DFT results

Compound; Method; Remark; Formation energy [eV/atom]
amorphous As0.46S0.374Ga0.09Se0.077; r2SCAN+D3; a learned potential made the glass; -0.143